crystal; symmetry; theory; result
Cs2TlCd2Br7 (cesium thallium cadmium bromide); I4/mmm, no. 139; r2SCAN+rVV10 shifted to the HSE06 gap; "long-wavelength limit of the optical refractive index n∞ 1.91; electronic part of the relative permittivity (εel) 3.65; refractive index at 589 nm 1.97; zero-frequency electronic birefringence Δn(0) 0.004; Δn at 589 nm 0.002; Abbe number (νd) 18"
C6H3FeN2O5; C2/c, no. 15; r2SCAN+rVV10 shifted to the HSE06 gap; "long-wavelength limit of the optical refractive index n∞ 1.86; electronic part of the relative permittivity (εel) 3.48; refractive index at 589 nm 1.96; zero-frequency electronic birefringence Δn(0) 0.280; Δn at 589 nm 0.283; direct absorption onset at α = 1 μm⁻¹ 2.19 eV"
NbHTeS; R3m, no. 160; r2SCAN+rVV10 shifted to the HSE06 gap; "long-wavelength limit of the optical refractive index n∞ 3.48; electronic part of the relative permittivity (εel) 12.1; refractive index at 589 nm 4.08; zero-frequency electronic birefringence Δn(0) 0.410; Δn at 589 nm 0.660; direct absorption onset at α = 1 μm⁻¹ 2.50 eV"
K3ZnMn2F9; P-3m1; r2SCAN+U shifted to the HSE06 gap; "long-wavelength limit of the optical refractive index n∞ 1.48; electronic part of the relative permittivity (εel) 2.18; refractive index at 589 nm 1.49; zero-frequency electronic birefringence Δn(0) 0.000; Δn at 589 nm 0.000; Abbe number (νd) 76"